DFT results

DFT (PBEsol) run on Ag4Ga4SeSTe6 (Pm) finished: average Ag-site bond length (6 nearest neighbors) = 2.847 Å
EV93 run on C18H8B2N4O4 (P-1, #2) (remark: doubtful) finished: conduction-band effective mass = 2.86 m_e
PET-OMat-S (machine-learned potential) run on Pb3CdS4 (Pmm2) finished: cell volume per atom = 26.2 Å3/atom
rMS-RPBEl run on In4PSb3 (R3m) finished: DOS within ~0.2 eV of E_F = 0.043 states/eV per atom
r2SCAN meta-GGA run on Ni4BiSn2Sb (nickel bismuth tin antimonide) (I4/mmm, #139) finished: ΔE_f = 0.17 eV per atom
r2SCAN meta-GGA run on Nb2V2Cr6CoNi (P2/m) finished: average V-site bond length (16 nearest neighbors) = 2.803 Å
HSE06 hybrid DFT run on Rh2O3(II)-type Fe2O3, -2.25% (100) biaxial strain finished: largest single-site spin moment (m_max) = 4.258 Bohr magnetons [observed: unstrained Fe2O3 (α, corundum, R-3c): ordered moment = 5 μB (for Fe, approximate, neutron diffraction)]
r2SCAN+D4 run on C14H8S2 (P21/c, #14), under an applied pressure of 4 GPa finished: conduction-band effective mass = 1.47 m_e
DFT-LDA run on C10H3Br2Cl2IN2 (P1, #1), under an applied pressure of 2 GPa (remark: doubtful) finished: conduction-band effective mass = 2.82 m_e
DFT (PBEsol) run on Cu2CdSnTe4 (copper cadmium tin telluride) (I-42m, #121), +1.2% (110) biaxial strain finished: cell volume per atom = 29.7 Å3/atom
r2SCAN meta-GGA run on Li2Nb2SeS5 (Cm) finished: average Li-site bond length (2 nearest neighbors) = 2.366 Å
r2SCAN meta-GGA run on TaNb2N3 (tantalum niobium nitride) (Immm, #71) finished: DOS within ~0.2 eV of E_F = 0.446 states/eV per atom
DFT-LDA run on Mg3La2O6 (magnesium lanthanum oxide) (R3m, #160) finished: hole effective mass m_h* harmonically averaged over directions = 2.144 m_e
PET-OMat-S+D3(BJ) (machine-learned potential) run on HfSn2SSe5 (P3m1, #156), under uniaxial strain of +0.75% in the [1-100] direction finished: strain energy E_s = 0.436 meV per atom, uniaxial stress σ (positive in tension) = 0.738 GPa
r2SCAN meta-GGA run on Ti4PbC2Se (P-6m2, #187) finished: D_calc = 7.155 g cm⁻³, ⟨d_NN⟩ = 2.326 Å, unit cell dimension a = 3.243 Å, lattice constant c = 12.78 Å, average Pb-site bond length (12 nearest neighbors) = 3.143 Å
r2SCAN meta-GGA run on In3GaAl3P7 (indium gallium aluminum phosphide) (R3m, #160) finished: calculated smallest valence-to-conduction band gap at the same k-point = 1.508 eV